First-principles data

1. antifluorite Na2Se (space group Fm-3m), +2% uniaxial strain along [001]: MS2 calculated E_gap 2.62 eV
2. ordered PbSe₀.₁₂₅Te₀.₈₇₅ (space group #12), -0.8% [010] uniaxial strain: LDA calculated E_gap 0.41 eV